Crystal	Symmetry	Functional	Result
ThZrF8	#14	DFT-r2SCAN	per-atom electron population of the occupied F(2p) states 5.5; centre of gravity of the occupied F 2p states with respect to the top of the valence band -1.63 eV
Sr4AsNTe	#63	r²SCAN+rVV10	size of the N NMR quadrupolar coupling CQ 1.17 MHz; N NQR frequency ν_NQR (highest line) 0.903 MHz; electric field gradient Vzz at Te -7.23 ×10²¹ V/m²; asymmetry parameter η of the Te EFG tensor 0.07